First-principles data

Task: estimate the PBE0-D3(BJ)//ωB97X-D3(BJ) result for gaseous C4H2 (name: butadiyne).
Answer: vertical ionization potential 9.99 eV and adiabatic ionization potential 9.81 eV

Q: What does CCSD(T)//ωB97X-D3(BJ) give for gaseous PH2(vinyl) (name: vinylphosphine) (remark: not checked against measurements)?
A: The vertical ionization potential is 9.82 eV and the adiabatic ionization potential is 8.76 eV.

Q: What does ωB97M-V//ωB97X-D3(BJ) give for gaseous Ru(C4H6) (name: (butadiene)ruthenium) (remark: not checked against measurements)?
A: The vertical ionization potential is 6.43 eV, the adiabatic ionization potential is 6.31 eV, the VEA is 0.20 eV, the adiabatic electron affinity Eea is 0.24 eV and the vertical detachment energy (VDE) of the anion is 0.21 eV.

Task: estimate the PBE0-D3(BJ)//ωB97X-D3(BJ) result for gaseous NbCl4(NCO) (name: tetrachloro(isocyanato)niobium) (remark: not checked against measurements).
Answer: vertical ionization potential 10.71 eV, adiabatic ionization potential 9.91 eV, VEA 2.78 eV, adiabatic electron affinity Eea 3.13 eV and vertical detachment energy (VDE) of the anion 3.41 eV